Simulation summary

Calculations on As2 In7 Sb5 (space group P1) with DFT (r2SCAN) yield a lattice parameter a of 4.548 Å, a cell length b of 10.16 Å and a lattice parameter c of 11.14 Å.
Calculations on Ba1 Ni2 Si1 (space group R-3m) with hybrid DFT (HSE06) (remark: doubtful: it includes the strain energy of another functional's geometry) yield a heat of formation of -0.43 eV per atom.
Calculations on the (010) surface of Ca2N2I (space group C2/c) (8.1 Å film) with DFT-PBEsol yield a specific surface energy of 0.55 J m⁻².
With SG4, we obtain for an ordered AgTe0.5S0.5(100) slab (space group Cmc21) (6.7 Å film) an E_vac − E_VBM of 4.62 eV.